Computed values

compound	space group	functional	r2SCAN Sommerfeld coefficient [mJ/(mol K²)]
NbW$_{2}$C$_{3}$	P$\bar{6}$m2	r2SCAN with the coupling to phonons	5.83
ScTi$_{3}$Mo$_{2}$C$_{6}$	R$\bar{3}$m	r2SCAN with the coupling to phonons	25.22
Cu$_{7}$Ge$_{2}$	P$\bar{6}$2m	r2SCAN with the coupling to phonons	6.79
Pd$_{6}$BH$_{3}$	P31m	r2SCAN with the coupling to phonons	8.29
TiMo$_{2}$C$_{2}$	P$\bar{3}$m1	r2SCAN with the coupling to phonons	6.12
Na$_{2}$LiMgB$_{6}$C$_{6}$	P312	r2SCAN with the coupling to phonons	12.71
LiBeSc$_{2}$Ti$_{4}$N$_{7}$	R3m	r2SCAN with the coupling to phonons	17.27
HfNb11In2Sb2	Fmm2	r2SCAN with the coupling to phonons	164.23
Ta$_{2}$V$_{3}$Ge	R$\bar{3}$m	r2SCAN with the coupling to phonons	18.71
NbRuSi	P$\bar{6}$2m	r2SCAN with the coupling to phonons	13.69
TiTa$_{3}$	C2/m	r2SCAN with the coupling to phonons	25.41
Nd$_{2}$Zn$_{5}$Ge$_{3}$	P4mm	r2SCAN with the coupling to phonons	15.47